Calculated properties

Formula  Space group  Case  Theory  Result
tetragonal Pt<sub>5</sub>MgSb  P4/mmm, #123  recoil-free γ-ray resonance absorption by antimony-121  DFT (r2SCAN)  δ<sub>IS</sub> (Sb, rel. to InSb) 2.50 mm/s; nuclear quadrupole coupling constant of antimony 0.29 mm/s; electric field gradient V<sub>zz</sub> at Sb -0.66 ×10²¹ V/m²; quadrupole asymmetry parameter for antimony 0.00
monoclinic ZrRb<sub>2</sub>Br<sub>4</sub>F<sub>2</sub>  C2/m, #12  -  r²SCAN+rVV10 shifted to the HSE06 gap  n(0) 1.76; electronic dielectric constant 3.09; RI at 589 nm 1.80; optical birefringence (λ → ∞) 0.148; birefringence value (Δn) at λ = 589 nm 0.179; constringence 24